At the r²SCAN level, Na3Ta2NbN6 [C2/m] shows a m_e*[010] of 0.58 m_e, an electron effective mass along [100] of 0.59 m_e and a m_e* (⊥ ab) of 1.1 m_e.

At the r²SCAN level, Ba4Nd4Zn3PtO15 [P63mc] shows an in-plane (ab) electron effective mass of 5.4 m_e and an electron effective mass along c of 6.9 m_e.

At the r2SCAN+U+rVV10 level, MgVCl4 [P2/m] shows a m_e*[010] of 2.6 m_e, an electron effective mass along a direction 4° from [100] of 33 m_e and an effective electron mass at 4° to the ab-plane normal of 41 m_e.

At the r2SCAN+rVV10 level, AgScTe2 [P-421m] shows an in-plane (ab) electron effective mass of 2.3 m_e and an electron effective mass along c of 0.49 m_e.

According to r2SCAN+rVV10, C4H5ON2I [P-1] has an effective mass of electrons at an angle of 6° to the crystallographic b axis of 0.62 m_e, an electron eff. mass (14° off the (100) normal) of 9.6 m_e and an effective electron mass at 5° to the ab-plane normal of 16 m_e.

At the r2SCAN+rVV10 level, CePdCl6 [P-1] shows an effective mass of electrons at an angle of 12° to the crystallographic b axis of 3.8 m_e and an electron effective mass along a direction 12° from [100] of 5.4 m_e.

According to r²SCAN, CuGaZrSe3 [Cmcm] has an electron effective mass along [100] of 0.23 m_e, an electron effective mass along c of 5.2 m_e and a m_e*[010] of 5.9 m_e.

According to r²SCAN, BaHg2(BO3)2 [P-1] has an effective mass of electrons at an angle of 14° to the crystallographic b axis of 0.58 m_e, an electron eff. mass (27° off the (100) normal) of 0.83 m_e and an effective electron mass at 19° to the ab-plane normal of 1.1 m_e.

At the r²SCAN level, AlN (aluminum nitride) shows an in-plane (ab) electron effective mass of 0.32 m_e and an electron effective mass along c of 0.31 m_e.

At the r²SCAN level, ordered YAgSe0.5S1.5 [Cm] shows an electron effective mass m_e* at 13° from c of 0.34 m_e, an electron eff. mass (13° off the (100) normal) of 0.45 m_e and a m_e*[010] of 0.88 m_e.

According to r2SCAN+U, Cs3FeO3 [P21/c] has a m_e*[010] of 0.75 m_e, an electron effective mass along a direction 3° from [100] of 0.78 m_e and an effective electron mass at 3° to the ab-plane normal of 0.80 m_e.

At the r²SCAN level, BaAl2Ge2O8 [C2/c] shows an electron effective mass m_e* at 6° to [101] of 0.45 m_e and an electron effective mass perpendicular to that direction of 0.46 m_e.

According to r²SCAN, RbIF2 [R-3m] has an in-plane (ab) electron effective mass of 1.2 m_e and an electron effective mass along c of 0.60 m_e.

At the r²SCAN level, ordered Ba0.5Sr1.5PuN3 [C2/m] shows a m_e*[010] of 5.7 m_e, a m_e* (⊥ ab) of 8.7 m_e and an electron effective mass along [100] of 45 m_e.

At the r²SCAN level, MgCd2TeO6 [P21/c] shows an electron effective mass m_e* at 7° to [10−1] of 0.28 m_e and an electron effective mass perpendicular to that direction of 0.27 m_e.

According to r²SCAN, Na2Ti(PO4)2 [P-3] has an in-plane (ab) electron effective mass of 5.4 m_e.